Simulation summary

monoclinic RbAg<sub>3</sub>S<sub>2</sub> (C2/m, no. 12) | r2SCAN | formation energy relative to the convex hull 9 meV atom⁻¹ | atomization energy per atom 3.04 eV per atom | density ρ 5.64 g/cm^3
orthorhombic GeS<sub>2</sub> | r²SCAN+rVV10 | formation energy relative to the convex hull 6 meV atom⁻¹ | atomization energy per atom 3.80 eV per atom | density ρ 2.99 g/cm^3 [experiment: density 2.94 g/cm³ (orthorhombic, single crystal); GeS2 (phase not stated): cohesive energy 3.63 eV per atom (heats of formation)]